Calculated properties

| compound | system | functional | remark | result |
|---|---|---|---|---|
| interstitial H near the interface of SiO2 on relaxed Si0.25Ge0.75(001) | within amorphous SiO2, 1.5 Å off interface 2, attached to 1 O in charge state q = +1, to 1 Si in charge state q = -1 | HSE06 | one site in one model; the H stays a proton, with its electrons on the stack's own atoms | total spin moment in charge state 0 1 μB; d_min of the H atom (bond to O, q = 0) 0.968 Å; IAO charge of the H atom, charge state 0 0.40 e; highest Hirshfeld atomic spin density, on Si, q = 0 0.50 μB |
| gaseous Rh(EtCp)(cod) | name: (1,5-cyclooctadiene)(ethylcyclopentadienyl)rhodium | binary-encounter-Bethe (BEB) theory on G0W0 levels//ωB97X-D3(BJ) | not checked against measurements | electron-impact ionization rate constant (Maxwellian EEDF, Te = 2 eV) 2.6e-15 m³/s; electron-impact ionization rate constant (Maxwellian EEDF, Te = 3 eV) 1.6e-14 m³/s; electron-impact ionization rate constant (Maxwellian EEDF, Te = 5 eV) 8.2e-14 m³/s; electron-impact ionization rate constant (Maxwellian EEDF, Te = 10 eV) 3.7e-13 m³/s |